Simulation summary

[r²SCAN] NiSi2P3(010) slab in Imm2, 11.1 Å thick layer: computed electronic band gap = 0.00 eV
[PBEsol] Al6Cu in C2/m, Cu_Al^{0} center (site 3 of 3), 35-atom host supercell, Al-rich regime: defect formation enthalpy ΔHf = 0.09 eV
[PBE] TiLaSi2(100) slab in Pmn21, 9.3 Å thick layer: DOS near EF (about ±0.2 eV) = 0.783 states/eV per atom
[PBEsol] ordered Ge0.25Sn0.75O2 in Immm, N_O center (site 3 of 3), site fraction 1/16: total magnetic moment per cell = 1 μ_B, largest on-site spin moment = 0.299 μ_B
[LAK] Cu2GaAlO4 in Pnnm, (001) surface, 5.8 Å film: conduction band minimum below the vacuum level = 3.46 eV
[LDA] rock salt VC(001) slab in Fm-3m, 18.5 Å thick layer: work function = 4.78 eV [experimental value: VC (Fm-3m): work function = 3.85 eV (298 K)]
[PBEsol] L12 Pd3Au(111) slab, 4.5 Å thick layer: work function = 5.44 eV
[BLYP] BaMgGe in P4/nmm: DOS near EF (about ±0.2 eV) = 0.108 states/eV per atom